DFT results

an interstitial N2 molecule in amorphous InGaZnO4 (at a site beside a void where it rests at charge 0 as an N2 molecule, with N bonded to In at 2.54 Å, and N bonded to no metal, Fermi level at the conduction band minimum, against N2 gas) was studied in HISS (remark: a learned potential made the glass; not checked against measurements; without dispersion; one site in one model), where its defect formation energy, q = 0 equals 1.45 eV. Within r2SCAN+rVV10//rev-vdW-DF2, atomic C adsorbed on Mo(110) precovered with 12.5 CO per nm² (1.12 nm² cell) (remark: the same calculation in rev-vdW-DF2 missed its lab check on clean surfaces) is found to have a formation energy referenced to gas-phase CH4 and H2 of 1.73 eV and an adsorption energy difference from the bare surface (positive if weaker) of 0.79 eV. Me-amd adsorbed on Ru(10-15) (Me-amd: N,N'-dimethylacetamidinate) was studied in RPBE//rev-vdW-DF2 (remark: the same calculation in rev-vdW-DF2 missed its lab check), where its E_f [CH4(g)/NH3(g)/H2(g) reference] equals 4.03 eV. Within rev-vdW-DF2, phosphorus adatom on the (211) surface of iridium (remark: this method missed its lab check) is found to have a formation energy referenced to gas-phase PH3 and H2 of -2.80 eV. SiH3 adsorbed on Rh(111) precovered with 1.3 acac per nm² (1.57 nm² cell, acac: acetylacetonate) was studied in r2SCAN+rVV10//rev-vdW-DF2 (remark: the same calculation in rev-vdW-DF2 missed its lab check on clean surfaces; a bond is so stretched that an adsorbate may be little more than its pieces; an adsorbed state may be short-lived; the slab's lower magnetic state isn't used), where its formation energy referenced to gas-phase SiH4 and H2 equals -2.56 eV. Within RPBE//rev-vdW-DF2, atomic H adsorbed on Si-terminated C54-TiSi2(111) (remark: the same calculation in rev-vdW-DF2 missed its lab check) is found to have a reaction energy of formation from gaseous H2 of -0.13 eV.